Simulation summary

Compound	Symmetry	Functional	Result	experiment
Ag3AsS3	R3c	r2SCAN shifted to the HSE06 gap	zero-frequency electronic refractive index 2.69; high-frequency dielectric constant ε∞ 7.25; 589 nm refractive index 2.96; zero-frequency electronic birefringence Δn(0) 0.186; 589 nm birefringence 0.254; direct optical absorption onset E_onset at 1 μm⁻¹ 2.57 eV	refractive index 2.7, electronic permittivity 6.3 (proustite, along c, 295 K), size of the birefringence 0.295 (proustite, at 589 nm)
La2Rh3PtGa4	P-4m2, no. 115	DFT (r2SCAN)	PDOS(EF) of lanthanum 5d orbitals per eV per atom of La 0.63; PDOS(EF) of lanthanum 4f orbitals per eV per atom of La 0.088; PDOS(EF) of rhodium 4d orbitals per eV per atom of Rh 0.42; PDOS(EF) of platinum 5d orbitals per eV per atom of Pt 0.14; PDOS(EF) of gallium 4s orbitals per eV per atom of Ga 0.054; PDOS(EF) of gallium 4p orbitals per eV per atom of Ga 0.42	-
AgTaO2F2	P2_1/m, no. 11	DFT (r2SCAN)	computed minimum vertical band gap in the presence of SOC 3.08 eV	-
Sc3PdGa2AlGe2	Amm2, no. 38	DFT (r2SCAN)	⟨ε2^inter⟩ (800–2500 nm) 24	-
Cs4PbO4	P2_1/c, no. 14	r2SCAN+rVV10	electron effective mass in a direction tilted 8 degrees from the perpendicular to the ab plane 0.52 mₑ; effective electron mass in the b direction 0.56 mₑ; effective mass mn* for electrons 8° away from the a axis 0.57 mₑ	-
Y12Ni6Te	Im-3, no. 204	DFT (r2SCAN)	N(EF) including spin-orbit coupling 0.91 per eV per atom	-
HfCo6Zn6	Immm, no. 71	DFT (r2SCAN)	Vzz at the Hf nucleus -6.50 ×10²¹ V/m²; ηQ(Hf) 0.96; Hf NQCC (absolute value) 530 MHz; highest-frequency Hf NQR line 102 MHz	-
Y3Au4Si4	Immm	DFT (r2SCAN)	mean atoms-in-molecules (AIM) charge on Y 1.80 e; mean atoms-in-molecules (AIM) charge on Au -1.39 e; mean atoms-in-molecules (AIM) charge on Si 0.04 e	-